Simulation summary

PBEsol ΔSCF on r2SCAN+rVV10 geometries gives a Br atom (bonded to Ti, and to 2 Ru of the surface; Br-Ti 2.61 Å, Br-surface Ru 2.60 to 2.75 Å) of intact adsorbed TiBr4 on Ru(0001) with one hcp-bound O atom per four top-layer Ru atoms (2×2 periodicity) (0.99 nm⁻² coverage) (remark: its lab check passed, but had no case like this; partly dissociated, with a bond stretched by over 18%; at best metastable, as a reacted form is lower; a bond of the surface opens) a Br 3d5/2 binding energy (referenced to the Fermi level, calibrated to one measured line) of 69.47 eV.